Calculated properties

Formula & Symmetry & System & Functional & Remark & Result \\
\hline
tetragonal LaCuOS & P4/nmm, No. 129 & +3% strain applied along the [110] axis & PET-MAD-S 1.6 (machine-learned potential) & - & ΔE vs. the undeformed cell 5.095 meV/atom; uniaxial normal stress (compression negative) 3.195 GPa \\
CoF2 & P42/mnm & +1.6% biaxial strain in the (001) plane, other dimensions held & SevenNet-l3i5 (machine-learned potential) & - & ΔE vs. the undeformed cell 3.543 meV/atom; mean in-plane stress σ$_∥$ (positive = tensile) 2.787 GPa \\
Hf4WC5 & R-3m & +2.4% uniaxial strain along [0001] & PET-MAD-S 1.6 (machine-learned potential) & - & ΔE vs. the undeformed cell 7.608 meV/atom; uniaxial normal stress (compression negative) 8.576 GPa \\
hexagonal ZrMo$_2$N$_3$ & P6$_3$22, No. 182 & biaxial ε$_∥$ = +2.4%, (11$\bar{2}$0) plane & LDA & doubtful & ΔE vs. the undeformed cell 21.02 meV/atom \\
HfSnSeS$_3$ & - & 2D form, +0.8% in-plane uniaxial strain perpendicular to the shortest lattice vector & PET-OMat-S (machine-learned potential) & - & ΔE vs. the undeformed cell 0.451 meV/atom; uniaxial stress (tension positive) 0.440 N/m \\
Mo3W5N8 & C2/m & +1.2% uniaxial strain along [001] & MACE-MPA-0 (machine-learned potential) & - & ΔE vs. the undeformed cell 3.846 meV/atom; uniaxial normal stress (compression negative) 10.29 GPa \\
orthorhombic Al$_3$AsSb$_2$ & Imm2, No. 44 & biaxial ε$_∥$ = +0.8%, (001) plane & LDA & - & ΔE vs. the undeformed cell 0.893 meV/atom; mean in-plane stress σ$_∥$ (positive = tensile) 0.702 GPa \\
trigonal Se & - & -3.6% biaxial (0001) strain at constant perpendicular cell length & optB88-vdW & - & ΔE vs. the undeformed cell 11.68 meV/atom; mean in-plane stress σ$_∥$ (positive = tensile) -2.234 GPa \\
orthorhombic Ca$_2$RuO$_4$ & Cmce, No. 64 & biaxial ε$_∥$ = -2%, (001) plane & PET-OMat-S (machine-learned potential) & - & ΔE vs. the undeformed cell 6.494 meV/atom; mean in-plane stress σ$_∥$ (positive = tensile) -4.180 GPa \\
rhombohedral CaHfO$_2$F$_2$ & R3m, No. 160 & -2.4% strain along [11$\bar{2}$0], no Poisson relaxation & LDA & - & ΔE vs. the undeformed cell 6.260 meV/atom; uniaxial normal stress (compression negative) -6.902 GPa \\
tetragonal In & I4/mmm, No. 139 & biaxial ε$_∥$ = +1.2%, (001) plane & PBE & doubtful & ΔE vs. the undeformed cell 0.822 meV/atom \\
monoclinic SnSi$_7$ & Pm, No. 6 & -1.5% biaxial (001) strain at constant perpendicular cell length & PET-MAD-S 1.6 (machine-learned potential) & - & ΔE vs. the undeformed cell 5.741 meV/atom; mean in-plane stress σ$_∥$ (positive = tensile) -2.909 GPa \\